Calculated properties

formula	case	method	remark	calculated mean energy of the minority-spin Pb s level in the gap (above the valence band edge) [eV]	calculated bottom of the minority-spin Pb s level in the gap (above the valence band edge) [eV]	calculated top of the minority-spin Pb s level in the gap (above the valence band edge) [eV]	filling of the minority-spin Pb s level in the gap [%]	share on Pb of the minority-spin Pb s level in the gap [%]
InGaZnO4 (R3m) with Pb on 25% of the Ga sites (3.1×10²¹ cm⁻³)	crystal with Ga and Zn in separate layers, periodic array of neutral dopants, at the undoped r2SCAN lattice, no spin-orbit coupling	TASK on r2SCAN geometries	not checked against measurements; its carriers are neither clearly free nor bound	2.56	1.84	2.85	10	36